{"compound": "BaNiO2", "space_group": "Cmcm", "method": "r2SCAN meta-GGA", "magnetization M [μB per atom]": 0.0}